We ran DFT (PBEsol) on chlorine grain boundary diffusion in fcc copper at the Σ9 (221)[1-10] symmetric tilt GB (remark: the same calculation in r2SCAN missed its lab check; may depend on the cell's width) and found that its change in diffusion activation energy from bulk to boundary (direction of lowest activation energy) is -0.96 eV and its Qgb − Qv + E_seg (minimum over directions, E_seg < 0 for segregation) is -1.66 eV.
When Mn diffusion along the Σ7 (21-30)[0001] symmetric tilt grain boundary in hcp Ru is calculated with RPBE (remark: the same calculation in r2SCAN missed its lab check; may depend on the cell's width), the change in diffusion activation energy from bulk to boundary (direction of lowest activation energy) is -2.54 eV and the Qgb − Qv + E_seg (minimum over directions, E_seg < 0 for segregation) is -2.98 eV.